{"compound": "ScAlN2", "space_group": "R3m", "method": "r2SCAN+rVV10", "density [g/cm^3]": 3.36, "cohesive energy Ec [eV/atom]": 6.03}
{"compound": "Na₃SeO₃F", "space_group": "R3m, No. 160", "method": "r2SCAN", "density [g/cm^3]": 3.00, "energy above the convex hull of competing phases [meV atom⁻¹]": 81, "cohesive energy Ec [eV/atom]": 3.73}